Within r2SCAN + SOC, NbFeP (Pnma) (remark: The undoped crystal's own electrons and holes change the coefficient by 10 μV/K or more up to 10²¹ per cm³ at 300 K, up to 10²¹ at 600 K and up to 10²¹ at 900 K, and the second set's often at heavier doping and lower temperature too. Those values, of which some even have their sign reversed, hang on the overlap, and on giving electrons and holes the same relaxation time. r2SCAN can close a real gap) is found to have an intrinsic carrier conc. (T = 300 K) of 1.1e+21 per cm³, an intrinsic carrier conc. (T = 600 K) of 1.3e+21 per cm³ and an intrinsic carrier conc. (T = 900 K) of 1.6e+21 per cm³.
Within r²SCAN, LiGeTaO5 (P21/c) (remark: without LO-TO splitting) is found to have a highest Γ-point phonon frequency of 965 cm-1.
Within r²SCAN, YF3 (P-3c1) (at 300 K) is found to have a lattice thermal conductivity along the a axis of 2.0 W/m-K, a b-direction phonon thermal conductivity k_ph of 2.0 W/m-K and a κ_ph ∥ c of 2.1 W/m-K.
Within r2SCAN + SOC, CB electrons in LaSb5O12 (R-3m) is found to have a thermoelectric power at 600 K and a carrier density of 1e+18 cm⁻³ of -734 μV K⁻¹, a thermoelectric power at 600 K and a carrier density of 1e+19 cm⁻³ of -536 μV K⁻¹, a thermoelectric power at 600 K and a carrier density of 1e+20 cm⁻³ of -338 μV K⁻¹ and a thermoelectric power at 600 K and a carrier density of 1e+21 cm⁻³ of -140 μV K⁻¹.